Crystal, Space group, Functional, Remark, Result
LiBiGa₆O₁₂, "R3̄, No. 148", r²SCAN+rVV10, -, magnetic moment 0.0 μB/atom
HfVSi, "Pnma, No. 62", GGA-PBEsol, -, volume 16 Å³/atom
Ba₄Au₂Br, "R3̄m, No. 166", r²SCAN+rVV10, -, volume 42 Å³/atom
Nd₇ThRu₈O₂₄(111̄), "Pm, No. 6", r²SCAN, -, surface energy 1.7 J/m2
SrLaFeMoO6, P21, r²SCAN, -, calculated band gap 0.0 eV
Y₃As₅O₁₂, "R3, No. 146", DD-r²SCANH with spin-orbit coupling, -, excess of the least direct gap over the band gap by DD-r2SCANH 0.05 eV
VRh₄Zn₄Ga, "Amm2, No. 38", r²SCAN, -, formation energy -0.5 eV/atom
Rh₃ZnGeTe, "P4/nmm, No. 129", r²SCAN, -, formation energy -0.4 eV/atom
Sr4HfTi2O10, Cmcm, HSE, -, calculated band gap 3.6 eV
Dy₁₅AsO₂₄, "R3, No. 146", HSEsol, -, density 8.29 g/cm³; energy above competing phases 44 meV/atom
Gd₄Hf₃O₁₂, "R3, No. 146", r²SCAN, the magnetic order is undecided, largest atomic moment 6.83 μB; magnetisation 0.00 T; lead of parallel spins over the best other order -2 meV per magnetic atom
Zn2GaGeSiAs5, C2221, G0W0 with spin-orbit coupling, -, calculated band gap 1.5 eV